Formula & Symmetry & System & Theory & Remark & Formation energy E$_f$ [eV] \\
\hline
Ga4AlAs5 & Cm & neutral As interstitial, 30-atom cell, from the pure elements & DFT (PBE) & doubtful: it includes the strain energy of another functional's geometry & 3.97 \\
Ge7C & P3m1 & neutral Ge vacancy (site 7 of 7), 32-atom cell, Ge-rich & DFT (LDA) & doubtful: it includes the strain energy of another functional's geometry & 2.41 \\
AgMo$_2$KC$_2$ & P-6m2 & Ag$_{\mathrm{i}}^{0}$ center, 24-atom cell, chemical potentials of the pure elements & DFT (LDA) & doubtful: it includes the strain energy of another functional's geometry & 0.93 \\
ZnMgNa$_2$As$_2$ & P-4m2 & H$_{\mathrm{i}}^{0}$ center, in-plane strain: -2% biaxial, plane: (001), cell size: 24 atoms, μ$_i$ = μ$_i$(pure element) & DFT (PBEsol) & - & 1.26 \\
cubic TiSrO$_3$ & Pm-3m & Vac$_{\mathrm{Sr}}^{0}$ center, 40-atom cell, chemical potentials of the pure elements & DFT (PBE) & doubtful: it includes the strain energy of another functional's geometry & 8.30 \\
MoW$_3$S$_2$Se$_6$ & Cm & Se$_{\mathrm{S}}^{0}$ center (site 2 of 2), 24-atom cell, chemical potentials of the pure elements & MACE-MPA-0 (machine-learned potential) & doubtful: it includes the strain energy of another functional's geometry & 0.44 \\
AlIn$_2$As$_2$Sb & P3m1 & Vac$_{\mathrm{In}}^{0}$ center (next to 4 As), 24-atom cell, chemical potentials of the pure elements & DFT (LDA) & doubtful: it includes the strain energy of another functional's geometry & 3.03 \\
MoWSe$_4$ & P-6m2 & Vac$_{\mathrm{Se}}^{0}$ center (next to 3 W), in-plane strain: +0.75% biaxial, plane: (0001), cell size: 24 atoms, μ$_i$ = μ$_i$(pure element) & PET-OMat-S+D3(BJ) (machine-learned potential) & - & 3.51 \\
LiFeP & P4/nmm & neutral Fe-on-Li antisite, 24-atom cell, from the pure elements & PET-OMat-S (machine-learned potential) & - & 1.42 \\
WMoSe3Te & P3m1 & neutral Se vacancy (site 3 of 3), 24-atom cell, from the pure elements & MACE-MPA-0+D3(BJ) (machine-learned potential) & - & 3.03 \\
MoWS$_2$Se$_2$ & P-6m2 & Vac$_{\mathrm{Mo}}^{0}$ center, 24-atom cell, chemical potentials of the pure elements & PBE+D3(BJ) & - & 6.81 \\
HfGeSi$_2$O$_8$ & Pmm2 & Ge$_{\mathrm{Si}}^{0}$ center (site 2 of 4), 24-atom cell, chemical potentials of the pure elements & revPBE & doubtful: it includes the strain energy of another functional's geometry & 3.91 \\
Co & I4/mmm & H$_{\mathrm{i}}^{0}$ center, in-plane strain: +2.4% biaxial, plane: (001), cell size: 27 atoms, μ$_i$ = μ$_i$(pure element) & DFT (PBE) & - & 0.15 \\
NaBr & R-3m & Vac$_{\mathrm{Br}}^{0}$ center, +1.5% biaxial (111) strain, 32-atom supercell, Br-rich conditions & DFT (PBE) & - & 4.18 \\
Al$_4$PAsSb$_2$ & R3m & Vac$_{\mathrm{As}}^{0}$ center, 32-atom cell, chemical potentials of the pure elements & PBE+D3 & doubtful: it includes the strain energy of another functional's geometry & 3.80 \\
Ni$_2$Pt & Immm & Vac$_{\mathrm{Pt}}^{0}$ center, 27-atom supercell, Pt-rich conditions & r2SCAN+rVV10 & doubtful: it includes the strain energy of another functional's geometry & 1.82 \\
GaInP$_2$ & P3m1 & In$_{\mathrm{i}}^{0}$ center, 32-atom cell, chemical potentials of the pure elements & DFT (LDA) & - & 2.67 \\
BiSeBr & Pnma & Vac$_{\mathrm{Bi}}^{0}$ center, 24-atom cell, chemical potentials of the pure elements & PBE+D3 & doubtful: it includes the strain energy of another functional's geometry & 2.73 \\
alpha-MoTe$_2$ & - & Mo$_{\mathrm{Te}}^{0}$ center, 24-atom supercell, Mo-rich conditions & DFT (LDA) & doubtful: it includes the strain energy of another functional's geometry & 4.05 \\
antiperovskite Sc3AlC & Pm-3m & neutral C-on-Al antisite, 40-atom cell, from the pure elements & vdW-DF-C09 & doubtful: it includes the strain energy of another functional's geometry & 3.40 \\
Cs$_2$Ge$_2$Br$_3$I$_3$ & Cm & Vac$_{\mathrm{Br}}^{0}$ center (next to 1 Ge), 30-atom cell, chemical potentials of the pure elements & DFT (PBEsol) & - & 2.76 \\
SnMoS4 & P-6m2 & neutral Mo vacancy, under +2.4% of biaxial strain in the (0001) plane, 24-atom cell, from the pure elements & MACE-MPA-0 (machine-learned potential) & doubtful: it includes the strain energy of another functional's geometry & 4.38 \\
ZrHfSi$_2$O$_8$ & I-4m2 & Vac$_{\mathrm{Si}}^{0}$ center (site 2 of 2), 36-atom cell, chemical potentials of the pure elements & DFT (LDA) & doubtful: it includes the strain energy of another functional's geometry & 15.71 \\
Mg$_2$GeSiN$_4$ & Pc & Ge$_{\mathrm{Mg}}^{0}$ center (site 2 of 2), 32-atom cell, chemical potentials of the pure elements & rev-vdW-DF2 & doubtful: it includes the strain energy of another functional's geometry & 4.20 \\